DFT results

Crystal  Space group  Case  Theory  Remark  Result
As + Zr system (two neutral atoms in free space)  -  lowest-energy electronic solution found, vs. two non-interacting atoms  scalar-relativistic CCSD(T)  not checked against measurements  interaction energy at a separation of 0.9 Å 245.2 eV; interaction energy at a separation of 1 Å 160.5 eV; interaction energy at a separation of 1.1 Å 105.4 eV; interaction energy at a separation of 1.2 Å 69.08 eV; interaction energy at a separation of 1.3 Å 45.30 eV; interaction energy at a separation of 1.4 Å 29.71 eV
W(110) (clean surface)  -  HfCl4 adsorbed on a full inhibitor layer of 1-hexene (bound by BuCHCH2 → C6H11* + ½ H2; 3.4 per nm²), 1.48 nm² surface unit cell  transition-state theory on r2SCAN+rVV10  not checked against measurements; with estimated vibrations  activation energy of non-dissociative desorption at 250 °C (Arrhenius) 0.41 eV; log10 of the frequency factor for molecular desorption in s⁻¹ at 250 °C 16.5; log10(k_des/s⁻¹) for molecular desorption at 150 °C 11.6; log10(k_des/s⁻¹) for molecular desorption at 250 °C 12.5
β-Ga2O3:Nb (C2/m) with [Nb] = 1.6×10²¹ cm⁻³ (4.17% of the Ga sites)  -  periodically repeated neutral dopants, site with 6 O neighbors and point symmetry m, r2SCAN lattice constants of the pristine host, no SOC  LAK on r2SCAN geometries  not checked against measurements; dopant states pin the Fermi level, so the carrier count is an estimate  band velocity relative to the undoped band's (corrected for the array's band folding, conduction band, at the level that 0.5 electrons per dopant would reach) 0.97; spectral weight kept by the unfolded band (conduction band, at the level that 0.5 electrons per dopant would reach) 94 %; share of the band on Nb (conduction band, at the level that 0.5 electrons per dopant would reach) 1.9 %; share of the band on the replaced atom before doping (conduction band, at the level that 0.5 electrons per dopant would reach) 2.2 %
hexagonal ruthenium (Ru)  P63/mmc, #194  C trapped at a vacancy, C coordinated by 5 Ru, vacancy formation energy included, C referenced to diamond  r²SCAN  not checked against measurements  energy of solution ΔE_sol (ZPE not included) 3.49 eV
silicon (100)-(2×1) surface passivated with one NH2 and one H per dimer, NH2 groups in a line on one side of the dimer row  -  reaction N-H* + HfCl4 → N-HfCl3* + HCl (first ligand exchange), surface cell area 1.18 nm²  r2SCAN+rVV10  not checked against measurements  energy of adsorption before reaction, with negative values for bound states -1.81 eV; energy of reaction between isolated reactants and isolated products 0.48 eV; reaction energy at the most stable site found, from separated reactants to separated products -0.05 eV; E(adsorbed products) − E(separated reactants), before desorption -0.65 eV; product desorption energy 1.13 eV
the gas-phase ion-pair formation e⁻ + CoCl2(PMe3) → CoCl2⁻ + PMe3⁺ + e⁻  -  -  r2SCAN-D4//ωB97X-D3(BJ)  not checked against measurements  0 K thermochemical threshold energy 6.47 eV
OH-terminated amorphous Al2O3 (7.2 OH nm⁻²)  -  reaction O-H* + MoO2Cl2 → O-MoO2Cl* + HCl at a full inhibitor layer of methanethiol (bound by MeSH + OH* → CH3S* + H2O; 4.5 per nm²), less one molecule per cell,, 1.11 nm² surface unit cell  HSE06-D3(BJ)//r2SCAN+rVV10  not checked against measurements; one patch of a glass that a learned potential made; the slab has a lower form  reaction energy from the separated reactants to the adsorbed products -1.03 eV
GaAs  F-43m  in shear on (111) along [11-2], other stresses relaxed  r²SCAN  -  relative change in shear-plane spacing at 21% shear strain 0.2 %; relative change in shear-plane spacing at 24.5% shear strain 0.0 %; relative change in shear-plane spacing at 28% shear strain -0.1 %; relative change in shear-plane spacing at 31.5% shear strain -0.4 %; relative change in shear-plane spacing at 35% shear strain -0.7 %; relative change in shear-plane spacing at 38.5% shear strain -1.1 %
fluorinated (-111) facet of m-ZrO2 carrying 18.0 F per square nanometre  -  reaction ZrH* + F* + SiH4(g) → ZrH2* + SiH3F(g) at a top Zr atom (originally bonded to already come out onto the surface, 6.4 Å from its site, and has 6 F), rebuilt surface structure, A_cell = 1.33 nm²  r2SCAN+rVV10  not checked against measurements; includes a rearrangement of the surface; the surface has many rebuilt forms, and lower ones may exist; the surface is metastable, as it has a lower form  reaction energy ΔE for taking up the ligand 0.77 eV
gaseous Co(CO)(NO)(SMe2)  -  name: carbonyl(dimethyl sulfide)(nitrosyl)cobalt  r2SCAN-D4//ωB97X-D3(BJ)  not checked against measurements; not a one-electron transition, so may not be a spectrum's first strong band  anion vertical electron detachment energy (VEDE) 1.10 eV
AlN:B,Lu (8.33 and 8.33 cat%, respectively), layered hexagonal structure with the layers fixed flat  -  no applied stress, one SQS realization with cell contents Al40B4Lu4N48  HSE06 on r2SCAN+rVV10 geometries  this method missed its lab check  calculated band gap (counting any defect levels) 3.9 eV
amorphous SiO2 with 4.1 OH per nm²  -  etch step (*O)SiF3 + HCOOH(g) → *OH + SiF3(OCHO)(g) (HCOOH breaking the last Si-O back bond; once the site has reacted with 2 HF), at the Si that starts bonded to F at 1.56, F at 1.57, F at 1.57 and O at 1.60 Å, whose 1.60 Å bond breaks, 1.45 nm² cell  RPBE//r2SCAN+rVV10  not checked against measurements; one patch of a glass that a learned potential made; one site of one small amorphous model; the surface is metastable, as it has a lower form  energy change on adsorption of the intact reactant (negative if bound) 0.09 eV; E(separated products) − E(separated reactants) 0.35 eV; reaction energy from separated reactants to separated products at the most favorable site found 0.21 eV; reaction energy ΔEr (free reactants to adsorbed products, desorption excluded) 0.60 eV
amorphous In-Ga-Zn oxide (In:Ga:Zn = 2:1:1)  -  O atom (bonded to 3 In and 1 Ga at 1.82 to 2.35 Å), defect-free, quenched sample 4  r²SCAN  such values missed their lab check; a learned potential made the glass  ¹⁷O NMR quadrupolar coupling parameter C_Q -3.40 MHz; electric field gradient asymmetry parameter 0.63
O-deficient, Sr-doped monoclinic Hf0.5Zr0.5O2 (P21/c), 9.38% of cation sites holding Sr and 4.69% of O sites empty for charge neutrality  -  no applied stress, one SQS realization with cell contents Zr15Hf14Sr3O61  r2SCAN+rVV10  -  β angle 97.6 deg; cell volume normalized per cation site 35.29 Å³
gas-phase dissociative ionization e⁻ + Ir(acac)(chd) → Ir(chd)⁺ + acac + 2 e⁻  -  acac: acetylacetonato, chd: 1,3-cyclohexadiene  B2GP-PLYP-D3(BJ)//ωB97X-D3(BJ)  not checked against measurements  0 K thermochemical threshold energy 11.38 eV
amorphous SiOCN containing 11 atomic percent hydrogen (modeled as Si40O40N18C10H14)  -  reaction Si-O + NH3 → Si-NH2 + H-O of one molecule with one Si-O bond, one representative site, d(Si–O) = 1.64 Å, ∠Si–O–Si = 114°, attacked Si bound to 4 O, leaving O to 2 Si  PBE0-D3(BJ) on r2SCAN+rVV10 geometries  barely checked against measurements; the glass is a bond-switching model; probably about 0.2 eV too low, to judge by coupled cluster on molecules; the search may have missed a lower form  E(TS) − E(free molecule) − E(empty glass) 1.88 eV; transition-state energy above the molecule's lowest state beside the bond 2.25 eV